DFT results

With rSCAN, we obtain for GaAl6Sb3As4 (C2/m, no. 12) (remark: doubtful: it includes the strain energy of another functional's geometry) a ΔE_f of -0.11 eV/atom.
With WC, we obtain for La2NiSi3 (Pmm2, no. 25) a ΔE_f of -0.80 eV/atom.
Calculations on Pd7Zn (Fm-3m) with PET-MAD-S 1.6 (machine-learned potential) yield a ΔE_f of -0.19 eV/atom.
With PBEsol, we obtain for Cu2ZnPbTe4 (I-42m, no. 121) a ΔE_f of -0.12 eV/atom.
Calculations on lithium tetraiodoaluminate (I-4, no. 82) with PET-OMat-S (machine-learned potential) yield a ΔE_f of -1.02 eV/atom.
With PBEsol, we obtain for SrCaFe4Ge4 (Cmmm, no. 65) a ΔE_f of -0.34 eV/atom.
With LDA, we obtain for CsHgInI6 (P312) (remark: doubtful: it includes the strain energy of another functional's geometry) a ΔE_f of -0.92 eV/atom.
Calculations on NiPdIn4 (P4/mmm, no. 123) with rMS-RPBEl yield a ΔE_f of -0.28 eV/atom.
Calculations on YTeF (Cmcm, no. 63) with LDA (remark: doubtful: it includes the strain energy of another functional's geometry) yield a ΔE_f of -2.72 eV/atom.
With r2SCAN, we obtain for CaTi2Pt3 (P4/mmm, no. 123) a ΔE_f of -0.95 eV/atom.
With PBEsol, we obtain for Na2Pt3Se4 (Fmmm, no. 69) a ΔE_f of -0.51 eV/atom.
Calculations on InGa6AlN8 (P-42m, no. 111) with PET-OMAD-S (machine-learned potential) yield a ΔE_f of -0.62 eV/atom.
Calculations on Hg3Sb2AsP3 (P31m) with rVV10 yield a ΔE_f of 0.10 eV/atom.
Calculations on La2Ni4AsPN2 (Amm2, no. 38) with optB86b-vdW (remark: doubtful: it includes the strain energy of another functional's geometry) yield a ΔE_f of -0.90 eV/atom.
Calculations on CuNiSi4 (R-3m, no. 166) with r2SCAN yield a ΔE_f of -0.04 eV/atom.
Calculations on CrCu3Te3Se (R3m, no. 160) with HSE06 yield a ΔE_f of -0.19 eV/atom.